Simulation summary

| Compound | Space group | System | Method | Remark | Theoretical band gap [eV] | experimental value |
|---|---|---|---|---|---|---|
| Br6 Fe1 Na1 Rb2 | Fm-3m | constrained to the Cs2NaFeBr6 lattice | HSE06 | - | 2.2 | - |
| In2 Pd6 Sb1 Sn1 | P-6m2 | constrained to the Ni6In2SnSb lattice | r²SCAN | - | 0.0 | - |
| C25H20BrNO3 | P1 | pressurized to 1.5 GPa | HISS+SOC | - | 4.5 | - |
| Al1 Mg6 Zn1 | Cmmm | ordered variant in P4/mmm | r²SCAN | - | 0.0 | - |
| PtS | P42/m | +2% biaxial strain in the (100) plane, other dimensions held | CAM-B3LYP | - | 4.0 | unstrained PtS (tetragonal, B17, P42/mmc): optical gap = 0.8 eV (polycrystal) |
| Cu9 In4 | P-43m | pressurized to 10 GPa | HSE06 | - | 0.0 | - |
| Ga6 In1 P4 Sb3 | Cm | constrained to the InGa6As4Sb3 lattice | vdW-DF-C09 | - | 0.0 | - |
| F6 Mn1 Sn1 | P-1 | - | PBEsol+U | - | 2.3 | - |
| Ag3 C6 Cd1 K1 N6 | P312 | (0001)-plane biaxial strain: +1.5%, cell clamped out of plane | PBEsol | - | 2.3 | - |
| tin disulfide | R-3m | pressurized to 2 GPa | rev-vdW-DF2 | - | 0.9 | SnS2 (CdI2 type, berndtite, P-3m1) at ambient pressure: band gap = 2.2 eV |
| MnMoSe3Te | Pm | - | HSE06 | doubtful | 0.0 | - |
| F2 I2 Rb2 Sr1 | I4/mmm | - | DD-r2SCANH | - | 6.6 | - |
| Cd6 Mg2 S5 Se3 | P3m1 | - | PBEsol | - | 0.9 | - |
| Co1 Rb1 Se2 | C2/c | - | PBEsol+DMFT | - | 0.0 | - |
| Ca4 S1 Sb2 | I-42d | under biaxial strain of +0.5% in the (001) plane | HSE06 | - | 1.8 | - |
| Ag1 Cu1 O4 Sc2 | C2/m | pressurized to 4.5 GPa | PBEsol | - | 2.3 | - |